Computed values

We ran HSE06 hybrid DFT on substitutional magnesium on the hafnium site paired with substitutional silicon on the hafnium site (Mg_Hf–Si_Hf) in HfO2 (space group Pca21) (in its lowest form at each charge) (remark: not checked against measurements) and found that its change in defect formation energy at -1.5% volumetric strain under hydrostatic deformation, charge state -2, Fermi level at the VBM is -46 meV, its change in defect formation energy at +1.5% volumetric strain under hydrostatic deformation, charge state -2, Fermi level at the VBM is 22 meV, its strain-induced shift in formation energy under -2% in-plane biaxial strain on (001), q = -2, EF = E_VBM is -411 meV, its ΔE^f (q = -2, EF = Ev, σ ∥ [100], ε = -1%) is -48 meV and its ΔE^f (q = -2, EF = Ev, σ ∥ [100], ε = +1%) is 24 meV.